First-principles data

formula & symmetry & theory & result \\
\hline
InRh3Sc2 & P-3m1 & DFT (r2SCAN) & plasma frequency 2.13 eV; rms Fermi velocity 3.95 ×10⁵ m/s; resistivity times mean free path 45.8 ×10⁻¹⁶ Ω m²; lowest plasma frequency 2.06 eV; highest plasma frequency 2.17 eV; resistivity times mean free path along best axis 43.9 ×10⁻¹⁶ Ω m² \\
Co6CaAs4 & P-6m2 & DFT (r2SCAN) & plasma frequency 1.75 eV; rms Fermi velocity 1.75 ×10⁵ m/s; resistivity times mean free path 33.4 ×10⁻¹⁶ Ω m²; lowest plasma frequency 0.94 eV; highest plasma frequency 2.72 eV; resistivity times mean free path along best axis 15.6 ×10⁻¹⁶ Ω m² \\
Bi3Te & Pmmn & r2SCAN+rVV10 & plasma frequency 8.92 eV; rms Fermi velocity 12.0 ×10⁵ m/s; resistivity times mean free path 7.88 ×10⁻¹⁶ Ω m²; lowest plasma frequency 8.28 eV; highest plasma frequency 9.24 eV; resistivity times mean free path along best axis 7.42 ×10⁻¹⁶ Ω m² \\
Al17Zn12 & I-43m & DFT (r2SCAN) & plasma frequency 5.68 eV; rms Fermi velocity 7.63 ×10⁵ m/s; resistivity times mean free path 12.8 ×10⁻¹⁶ Ω m² \\
LaRhBi3 & Pbcm & r2SCAN+rVV10 & plasma frequency 3.48 eV; rms Fermi velocity 4.99 ×10⁵ m/s; resistivity times mean free path 23.7 ×10⁻¹⁶ Ω m²; lowest plasma frequency 1.49 eV; highest plasma frequency 4.40 eV; resistivity times mean free path along best axis 16.6 ×10⁻¹⁶ Ω m² \\
La3Ga3Al & C2/m & DFT (r2SCAN) & plasma frequency 1.80 eV; rms Fermi velocity 2.42 ×10⁵ m/s; resistivity times mean free path 41.3 ×10⁻¹⁶ Ω m²; lowest plasma frequency 1.51 eV; highest plasma frequency 1.98 eV; resistivity times mean free path along best axis 33.9 ×10⁻¹⁶ Ω m² \\
Ti2RhTe4 & C2/m & DFT (r2SCAN) & plasma frequency 1.52 eV; rms Fermi velocity 2.10 ×10⁵ m/s; resistivity times mean free path 49.6 ×10⁻¹⁶ Ω m²; lowest plasma frequency 1.15 eV; highest plasma frequency 1.83 eV; resistivity times mean free path along best axis 37.6 ×10⁻¹⁶ Ω m² \\
Au6RhMg2 & C2/m & DFT (r2SCAN) & plasma frequency 5.58 eV; rms Fermi velocity 7.72 ×10⁵ m/s; resistivity times mean free path 13.0 ×10⁻¹⁶ Ω m²; lowest plasma frequency 5.02 eV; highest plasma frequency 6.00 eV; resistivity times mean free path along best axis 11.3 ×10⁻¹⁶ Ω m² \\
Pd5Mn2Ge & Pbam & DFT (r2SCAN) & plasma frequency 2.95 eV; rms Fermi velocity 4.92 ×10⁵ m/s; resistivity times mean free path 30.1 ×10⁻¹⁶ Ω m²; lowest plasma frequency 2.78 eV; highest plasma frequency 3.11 eV; resistivity times mean free path along best axis 27.5 ×10⁻¹⁶ Ω m² \\
La4As2N2Se & C2/m & r2SCAN+rVV10 & plasma frequency 0.34 eV; rms Fermi velocity 1.94 ×10⁵ m/s; resistivity times mean free path 873 ×10⁻¹⁶ Ω m²; lowest plasma frequency 0.26 eV; highest plasma frequency 0.41 eV; resistivity times mean free path along best axis 614 ×10⁻¹⁶ Ω m² \\
Sr3BiO6 & R-3 & DFT (r2SCAN) & plasma frequency 0.99 eV; rms Fermi velocity 0.93 ×10⁵ m/s; resistivity times mean free path 49.3 ×10⁻¹⁶ Ω m²; lowest plasma frequency 0.89 eV; highest plasma frequency 1.03 eV; resistivity times mean free path along best axis 45.8 ×10⁻¹⁶ Ω m² \\
Mn4ScP2 & P42/mnm & DFT (r2SCAN) & plasma frequency 1.96 eV; rms Fermi velocity 2.02 ×10⁵ m/s; resistivity times mean free path 28.3 ×10⁻¹⁶ Ω m²; lowest plasma frequency 1.70 eV; highest plasma frequency 2.08 eV; resistivity times mean free path along best axis 25.2 ×10⁻¹⁶ Ω m² \\
Zn4AuPt2 & Cmmm & DFT (r2SCAN) & plasma frequency 5.88 eV; rms Fermi velocity 9.26 ×10⁵ m/s; resistivity times mean free path 14.1 ×10⁻¹⁶ Ω m²; lowest plasma frequency 3.97 eV; highest plasma frequency 7.04 eV; resistivity times mean free path along best axis 9.94 ×10⁻¹⁶ Ω m² \\
SrPd2Al3 & P6/mmm & DFT (r2SCAN) & plasma frequency 4.13 eV; rms Fermi velocity 5.34 ×10⁵ m/s; resistivity times mean free path 17.3 ×10⁻¹⁶ Ω m²; lowest plasma frequency 3.54 eV; highest plasma frequency 5.11 eV; resistivity times mean free path along best axis 13.0 ×10⁻¹⁶ Ω m² \\
NbTa14Hf & Cmmm & DFT (r2SCAN) & plasma frequency 6.35 eV; rms Fermi velocity 4.74 ×10⁵ m/s; resistivity times mean free path 6.27 ×10⁻¹⁶ Ω m²; lowest plasma frequency 5.77 eV; highest plasma frequency 7.31 eV; resistivity times mean free path along best axis 4.76 ×10⁻¹⁶ Ω m² \\
B19 AuCd & Pmma & DFT (r2SCAN) & plasma frequency 8.67 eV; rms Fermi velocity 14.6 ×10⁵ m/s; resistivity times mean free path 9.80 ×10⁻¹⁶ Ω m²; lowest plasma frequency 8.36 eV; highest plasma frequency 8.99 eV; resistivity times mean free path along best axis 9.16 ×10⁻¹⁶ Ω m² \\
Ga4PdNiSc2 & Amm2 & DFT (r2SCAN) & plasma frequency 4.09 eV; rms Fermi velocity 5.16 ×10⁵ m/s; resistivity times mean free path 15.9 ×10⁻¹⁶ Ω m²; lowest plasma frequency 3.41 eV; highest plasma frequency 4.80 eV; resistivity times mean free path along best axis 11.6 ×10⁻¹⁶ Ω m² \\
Co2HfSc2 & Cmmm & DFT (r2SCAN) & plasma frequency 2.64 eV; rms Fermi velocity 3.09 ×10⁵ m/s; resistivity times mean free path 25.3 ×10⁻¹⁶ Ω m²; lowest plasma frequency 1.28 eV; highest plasma frequency 3.39 eV; resistivity times mean free path along best axis 16.3 ×10⁻¹⁶ Ω m² \\
TiMoBi & Cmcm & r2SCAN+rVV10 & plasma frequency 3.42 eV; rms Fermi velocity 3.15 ×10⁵ m/s; resistivity times mean free path 15.3 ×10⁻¹⁶ Ω m²; lowest plasma frequency 0.89 eV; highest plasma frequency 4.16 eV; resistivity times mean free path along best axis 10.4 ×10⁻¹⁶ Ω m² \\
BiAu3Ca4 & I4/mmm & DFT (r2SCAN) & plasma frequency 4.15 eV; rms Fermi velocity 6.30 ×10⁵ m/s; resistivity times mean free path 19.4 ×10⁻¹⁶ Ω m²; lowest plasma frequency 4.02 eV; highest plasma frequency 4.20 eV; resistivity times mean free path along best axis 19.0 ×10⁻¹⁶ Ω m² \\
NiOBr & P4/nmm & r2SCAN+U+rVV10 & plasma frequency 6.06 eV; rms Fermi velocity 8.25 ×10⁵ m/s; resistivity times mean free path 11.9 ×10⁻¹⁶ Ω m²; lowest plasma frequency 0.11 eV; highest plasma frequency 7.42 eV; resistivity times mean free path along best axis 7.93 ×10⁻¹⁶ Ω m² \\
Zn2CuPd8 & C2/m & DFT (r2SCAN) & plasma frequency 3.90 eV; rms Fermi velocity 3.40 ×10⁵ m/s; resistivity times mean free path 14.1 ×10⁻¹⁶ Ω m²; lowest plasma frequency 3.51 eV; highest plasma frequency 4.34 eV; resistivity times mean free path along best axis 13.0 ×10⁻¹⁶ Ω m² \\
HfCo2Pd & P4/mmm & DFT (r2SCAN) & plasma frequency 3.90 eV; rms Fermi velocity 3.93 ×10⁵ m/s; resistivity times mean free path 15.4 ×10⁻¹⁶ Ω m²; lowest plasma frequency 3.88 eV; highest plasma frequency 3.94 eV; resistivity times mean free path along best axis 14.1 ×10⁻¹⁶ Ω m² \\
L21 InAu2Dy & - & DFT (r2SCAN) & plasma frequency 6.52 eV; rms Fermi velocity 9.47 ×10⁵ m/s; resistivity times mean free path 11.6 ×10⁻¹⁶ Ω m² \\
HfTi3C4 & Pm-3m & DFT (r2SCAN) & plasma frequency 3.35 eV; rms Fermi velocity 6.22 ×10⁵ m/s; resistivity times mean free path 28.6 ×10⁻¹⁶ Ω m² \\
NiGd3Si2 & Pnma & DFT (r2SCAN) & plasma frequency 1.69 eV; rms Fermi velocity 2.31 ×10⁵ m/s; resistivity times mean free path 42.6 ×10⁻¹⁶ Ω m²; lowest plasma frequency 0.87 eV; highest plasma frequency 2.64 eV; resistivity times mean free path along best axis 18.3 ×10⁻¹⁶ Ω m² \\
AlPtMg & P-62m & DFT (r2SCAN) & plasma frequency 5.54 eV; rms Fermi velocity 7.84 ×10⁵ m/s; resistivity times mean free path 13.0 ×10⁻¹⁶ Ω m²; lowest plasma frequency 5.48 eV; highest plasma frequency 5.57 eV; resistivity times mean free path along best axis 12.5 ×10⁻¹⁶ Ω m² \\
Ba7SrAu3 & Cm & r2SCAN+rVV10 & plasma frequency 1.92 eV; rms Fermi velocity 3.24 ×10⁵ m/s; resistivity times mean free path 45.7 ×10⁻¹⁶ Ω m²; lowest plasma frequency 1.82 eV; highest plasma frequency 2.08 eV; resistivity times mean free path along best axis 39.8 ×10⁻¹⁶ Ω m² \\
Nb2ZrAs & Cmcm & DFT (r2SCAN) & plasma frequency 3.66 eV; rms Fermi velocity 4.74 ×10⁵ m/s; resistivity times mean free path 18.4 ×10⁻¹⁶ Ω m²; lowest plasma frequency 3.57 eV; highest plasma frequency 3.71 eV; resistivity times mean free path along best axis 17.8 ×10⁻¹⁶ Ω m² \\
ZnRh3La2Si4 & P-4m2 & DFT (r2SCAN) & plasma frequency 3.99 eV; rms Fermi velocity 4.50 ×10⁵ m/s; resistivity times mean free path 14.9 ×10⁻¹⁶ Ω m²; lowest plasma frequency 2.38 eV; highest plasma frequency 4.59 eV; resistivity times mean free path along best axis 11.7 ×10⁻¹⁶ Ω m² \\
LaHfGe & I4/mmm & DFT (r2SCAN) & plasma frequency 2.89 eV; rms Fermi velocity 3.99 ×10⁵ m/s; resistivity times mean free path 24.8 ×10⁻¹⁶ Ω m²; lowest plasma frequency 1.72 eV; highest plasma frequency 3.32 eV; resistivity times mean free path along best axis 18.7 ×10⁻¹⁶ Ω m² \\
Hf4GaC2Sb & P-6m2 & DFT (r2SCAN) & plasma frequency 4.36 eV; rms Fermi velocity 6.04 ×10⁵ m/s; resistivity times mean free path 16.1 ×10⁻¹⁶ Ω m²; lowest plasma frequency 2.38 eV; highest plasma frequency 5.07 eV; resistivity times mean free path along best axis 12.2 ×10⁻¹⁶ Ω m² \\